DFT results

Calculations on ZrNbC2 in P4/mmm with r2SCAN yield a Nb quadrupolar coupling magnitude of 26.3 MHz and a position of the highest-frequency peak in the niobium NQR spectrum of 4.38 MHz.

Calculations on H2INd in R-3m with r2SCAN+rVV10 yield an ab-plane effective electron mass of 0.81 m_0 and an electron effective mass along the c axis of 1.3 m_0.